Calculated properties

crystal & space group & system & theory & remark & result \\
\hline
Si adatom on the Si/W-terminated (110) surface of C11b WSi2 & - & ideal cut & DFT (r2SCAN) & not checked against measurements; this ideal face wouldn't be stable in equilibrium & hTST prefactor for jumps in the [-110] direction 15 THz; size of the imaginary frequency along the reaction coordinate at the transition state, migration along [-110] 3.9 THz \\
NiSi2 & #225 & V_Ni–V_Si complex & DFT (r2SCAN) & not checked against measurements; an unusually large prefactor, for which the harmonic approximation is untested & Vineyard prefactor 2700 THz \\